DFT results

BAl3PSbAs2 (Amm2) by PET-OMat-S (machine-learned potential) => polycrystalline shear modulus in the Voigt-Reuss-Hill approximation 46.90 GPa, Hill Young's modulus E_H 116.2 GPa
HfWTi2O8 (Imm2), -2.4% uniaxial strain along [010], other dimensions held by DFT (PBEsol) => net spin moment 0.14 μ_B/atom
Ta1 W1 (P2/m) by r2SCAN+SOC => computed E_g 0.00 eV
iron monoxide (FeO) (I-4m2) by DFT (LDA) => net spin moment 0.00 μ_B/atom